Ba6Mo3WO18 (No. 146) by PET-OMAD-S (machine-learned potential) => transverse speed of sound in a polycrystal 2.067 km/s, elastic Debye temperature 283.4 K
Ba3In2Sn3 (No. 63) by DFT (r2SCAN) => density of states within about 0.4 eV of the Fermi level 0.343 states/eV per atom
Li2SrAsH (No. 63) by SG4 (remark: without LO-TO splitting) => highest zone-center phonon 1052 cm-1
ZrAuGe2(101) slab (No. 129), 14.4 Å film by SOGGA => work function 4.78 eV
GdNbO4 (No. 15), phosphorus dopant on an oxygen site (3-fold site), 1 in 16 by DFT-PBEsol => largest spin moment on one atom 6.877 μB
ordered Ga0.4Al0.6As (No. 5) by PBE0 => computed widest gap near the Fermi level 2.727 eV, computed gap between filled and empty levels 2.727 eV
Ti3PtC2 (No. 194), neutral titanium vacancy (3-fold site), 48-atom cell by DFT (r2SCAN) => mean outward shift of the defect site's first shell of neighbours 0.036 Å, largest shift of a host atom 0.059 Å
Pd4Cu (No. 139) by r2SCAN+D3(BJ) => volume 14.0 Å³/atom